Computed values

| crystal | case | theory | result |
|---|---|---|---|
| gaseous RhBr2 | - | PBE0-D3(BJ) | d_Rh-Br (central atom-ligand bond) 2.334 Å; intrinsic atomic orbital charge on the central Rh 0.76 e; net atomic charge of the central rhodium atom by Bader partitioning 0.77 e |
| gaseous RhBr(CO)2⁻ | doublet, anion of: bromodicarbonylrhodium | ωB97X-D3(BJ) | Rh–Br distance 2.518 Å; centre-to-ligand Rh–C distance 1.846 Å; smallest ∠(Br–Rh–C) 131 degrees; largest bromine–rhodium–carbon bond angle 135 degrees; C-Rh-C bond angle 93 degrees |